PBE0-D3(BJ)//ωB97X-D3(BJ) run on gas-phase formation of WO(SiCl3)F3 and SiCl3F from WOF4 and Si2Cl6 by silylation (remark: not checked against measurements) finished: ΔrH(298 K) = -3.6 kJ mol⁻¹
PBE0-D3(BJ)//ωB97X-D3(BJ) run on GeCl(NH2)3 + NH3 → Ge(NH2)4 + HCl (gas-phase protonolysis) finished: ΔrH(298 K) = 66.8 kJ mol⁻¹
r2SCAN-D4//ωB97X-D3(BJ) run on reaction CoCl2 + CH3CH(CH3)OH → Co(CH3CH(CH3)O)Cl + HCl in the gas phase (remark: the same calculation in ωB97M-V missed its lab check on transition metals' reaction enthalpies) finished: ΔrH(298 K) = 43.6 kJ mol⁻¹
ωB97M-V//ωB97X-D3(BJ) run on gas-phase oxidative addition Pt(acac)2 + CH3OH → PtH(CH3O)(acac)2, acac: acetylacetonate (remark: this method missed its lab check on transition metals' reaction enthalpies) finished: ΔrH(298 K) = 99.5 kJ mol⁻¹, free enthalpy of reaction ΔrG at 100 °C and 1 bar = 159.5 kJ mol⁻¹, free enthalpy of reaction ΔrG at 200 °C and 1 bar = 176.2 kJ mol⁻¹, free enthalpy of reaction ΔrG at 300 °C and 1 bar = 192.9 kJ mol⁻¹, free enthalpy of reaction ΔrG at 400 °C and 1 bar = 209.4 kJ mol⁻¹
PW6B95-D3(BJ)//ωB97X-D3(BJ) run on gas-phase abstraction Co(EtCp)2 + H → Co(cyclo[C(CH2CH2)CHCHCHCH])(EtCp) + H2 (remark: the same calculation in ωB97M-V missed its lab check on transition metals' reaction enthalpies; a species has a lower, rearranged form) finished: ΔrH(298 K) = -12.1 kJ mol⁻¹
PW6B95-D3(BJ)//ωB97X-D3(BJ) run on gas-phase protolysis SiH(N(CH3)2)3 + HCOOH → SiH(N(CH3)2)2(OCHO) + HN(CH3)2 finished: ΔrH(298 K) = -44.0 kJ mol⁻¹
ωB97M-V//ωB97X-D3(BJ) run on the gas-phase ligand exchange MoF6 + In(CH3)3 → Mo(CH3)F5 + In(CH3)2F (remark: not checked against measurements) finished: ΔrH(298 K) = 2.0 kJ mol⁻¹, free enthalpy of reaction ΔrG at 100 °C and 1 bar = 0.1 kJ mol⁻¹, free enthalpy of reaction ΔrG at 200 °C and 1 bar = -0.7 kJ mol⁻¹, free enthalpy of reaction ΔrG at 300 °C and 1 bar = -1.6 kJ mol⁻¹, free enthalpy of reaction ΔrG at 400 °C and 1 bar = -2.6 kJ mol⁻¹
PW6B95-D3(BJ)//ωB97X-D3(BJ) run on SnCl2I2 + HI → SnClI3 + HCl (gas-phase protonolysis) finished: ΔrH(298 K) = -24.2 kJ mol⁻¹
r2SCAN-D4//ωB97X-D3(BJ) run on vapor-phase ligand metathesis of GeH3Cl with BH3 giving GeH4 and BH2Cl (remark: not checked against measurements) finished: ΔrH(298 K) = -38.0 kJ mol⁻¹
PBE0-D3(BJ)//ωB97X-D3(BJ) run on the gas-phase protolysis Si(CH3)4 + CH3OH → Si(CH3)3(OCH3) + CH4 finished: ΔrH(298 K) = -101.5 kJ mol⁻¹
PW6B95-D3(BJ)//ωB97X-D3(BJ) run on vapor-phase ligand metathesis of SiHCl3 with BBr3 giving SiHBrCl2 and BBr2Cl (remark: not checked against measurements) finished: ΔrH(298 K) = -5.0 kJ mol⁻¹
PBE0-D3(BJ)//ωB97X-D3(BJ) run on the gas-phase abstraction MoHCp(CO)3 + CH3 → MoCp(CO)3 + CH4 (remark: the same calculation in ωB97M-V missed its lab check on transition metals' reaction enthalpies) finished: ΔrH(298 K) = -148.2 kJ mol⁻¹
ωB97M-V//ωB97X-D3(BJ) run on gas-phase protolysis NbCp(CO)4 + HCl → NbCl(CO)4 + CpH (remark: this method missed its lab check on transition metals' reaction enthalpies) finished: ΔrH(298 K) = 107.6 kJ mol⁻¹, free enthalpy of reaction ΔrG at 100 °C and 1 bar = 96.7 kJ mol⁻¹, free enthalpy of reaction ΔrG at 200 °C and 1 bar = 93.7 kJ mol⁻¹, free enthalpy of reaction ΔrG at 300 °C and 1 bar = 90.8 kJ mol⁻¹, free enthalpy of reaction ΔrG at 400 °C and 1 bar = 88.0 kJ mol⁻¹
PW6B95-D3(BJ)//ωB97X-D3(BJ) run on insertion YCl3(g) + SiF2(g) → Y(SiClF2)Cl2(g) (remark: the same calculation in ωB97M-V missed its lab check on transition metals' reaction enthalpies; the bond is only partly broken in the product) finished: ΔrH(298 K) = -75.3 kJ mol⁻¹
PBE0-D3(BJ)//ωB97X-D3(BJ) run on the gas-phase ligand exchange Co(tmeda)Cl2 + AlI3 → Co(tmeda)ClI + AlClI2, tmeda: tetramethylethylenediamine (remark: not checked against measurements) finished: ΔrH(298 K) = -23.7 kJ mol⁻¹
PBE0-D3(BJ)//ωB97X-D3(BJ) run on the gas-phase abstraction Nb(N(CH3)2)5 + CH3 → Nb(CH3NCH2)(N(CH3)2)4 + CH4 (remark: the same calculation in ωB97M-V missed its lab check on transition metals' reaction enthalpies) finished: ΔrH(298 K) = -107.8 kJ mol⁻¹
PBE0-D3(BJ)//ωB97X-D3(BJ) run on gas-phase reaction Hf(CH3O)(MeCp)2(CH3) + SiH(NH2)3 → HfH(CH3O)(MeCp)(CH3) + Si(NH2)3(cyclo[C(CH3)CHCHCHCH]), second reactant: a molecular model of a hydride on nitride; surface modeled: silicon nitride (remark: not checked against measurements) finished: ΔrH(298 K) = 157.4 kJ mol⁻¹
r2SCAN-D4//ωB97X-D3(BJ) run on the gas-phase protolysis SiI(CH3)3 + HI → SiI2(CH3)2 + CH4 finished: ΔrH(298 K) = -83.0 kJ mol⁻¹
CCSD(T)//ωB97X-D3(BJ) run on SiHCl3 + PH3 → PH2SiCl3 + H2 (gas-phase protonolysis) finished: ΔrH(298 K) = -7.7 kJ mol⁻¹
PBE0-D3(BJ)//ωB97X-D3(BJ) run on vapor-phase ligand metathesis of GeH4 with Al(CH3)2Cl giving GeH3Cl and AlH(CH3)2 (remark: not checked against measurements) finished: ΔrH(298 K) = 106.3 kJ mol⁻¹
r2SCAN-D4//ωB97X-D3(BJ) run on the gas-phase abstraction Pt(CH3)2(cod) + F → Pt(cyclo[CH2CH2CHCHCH2CHCHCH])(CH3)2 + HF, cod: 1,5-cyclooctadiene (remark: the same calculation in ωB97M-V missed its lab check on transition metals' reaction enthalpies) finished: ΔrH(298 K) = -204.6 kJ mol⁻¹
PW6B95-D3(BJ)//ωB97X-D3(BJ) run on MoOCl4 + PH3 → MoO(PH2)Cl3 + HCl (gas-phase protonolysis) (remark: the same calculation in ωB97M-V missed its lab check on transition metals' reaction enthalpies) finished: ΔrH(298 K) = 28.4 kJ mol⁻¹
PBE0-D3(BJ)//ωB97X-D3(BJ) run on CoCl2 + CH3OH → Co(CH3O)Cl + HCl (gas-phase protonolysis) (remark: the same calculation in ωB97M-V missed its lab check on transition metals' reaction enthalpies) finished: ΔrH(298 K) = 60.9 kJ mol⁻¹
PW6B95-D3(BJ)//ωB97X-D3(BJ) run on vapor-phase ligand metathesis of InHF2 with AlH3 giving InH2F and AlH2F (remark: not checked against measurements) finished: ΔrH(298 K) = -133.2 kJ mol⁻¹
PBE0-D3(BJ)//ωB97X-D3(BJ) run on Mo(CH3O)2Cl2 + CH3OH → Mo(CH3O)3Cl + HCl (gas-phase protonolysis) (remark: the same calculation in ωB97M-V missed its lab check on transition metals' reaction enthalpies) finished: ΔrH(298 K) = 26.7 kJ mol⁻¹
CCSD(T)//ωB97X-D3(BJ) run on the gas-phase protolysis HfI4 + H2O2 → Hf(OOH)I3 + HI (remark: the same calculation in ωB97M-V missed its lab check on transition metals' reaction enthalpies) finished: ΔrH(298 K) = -16.3 kJ mol⁻¹
PW6B95-D3(BJ)//ωB97X-D3(BJ) run on the gas-phase ligand exchange SiHBr3 + BH3 → SiH2Br2 + BH2Br (remark: not checked against measurements) finished: ΔrH(298 K) = -5.0 kJ mol⁻¹
PW6B95-D3(BJ)//ωB97X-D3(BJ) run on the gas-phase protolysis Ga(CH3)2(OH) + H2O → Ga(CH3)(OH)2 + CH4 finished: ΔrH(298 K) = -78.2 kJ mol⁻¹
r2SCAN-D4//ωB97X-D3(BJ) run on Nb(CH3)3Cl2 + HCOOH → Nb(HCOO)(CH3)3Cl + HCl (gas-phase protonolysis) (remark: the same calculation in ωB97M-V missed its lab check on transition metals' reaction enthalpies) finished: ΔrH(298 K) = 13.3 kJ mol⁻¹
r2SCAN-D4//ωB97X-D3(BJ) run on insertion MoI4(g) + SiCl2(g) → Mo(SiCl2I)I3(g) (remark: the same calculation in ωB97M-V missed its lab check on transition metals' reaction enthalpies; the bond is only partly broken in the product) finished: ΔrH(298 K) = -120.7 kJ mol⁻¹
PW6B95-D3(BJ)//ωB97X-D3(BJ) run on the gas-phase ligand exchange AlH2(CH3) + SiH4 → AlH3 + SiH3CH3 (remark: not checked against measurements) finished: ΔrH(298 K) = 4.3 kJ mol⁻¹
ωB97M-V//ωB97X-D3(BJ) run on the gas-phase protolysis Zr(OH)2F2 + H2O → Zr(OH)3F + HF (remark: this method missed its lab check on transition metals' reaction enthalpies) finished: ΔrH(298 K) = 50.9 kJ mol⁻¹, free enthalpy of reaction ΔrG at 100 °C and 1 bar = 49.9 kJ mol⁻¹, free enthalpy of reaction ΔrG at 200 °C and 1 bar = 49.5 kJ mol⁻¹, free enthalpy of reaction ΔrG at 300 °C and 1 bar = 48.8 kJ mol⁻¹, free enthalpy of reaction ΔrG at 400 °C and 1 bar = 48.1 kJ mol⁻¹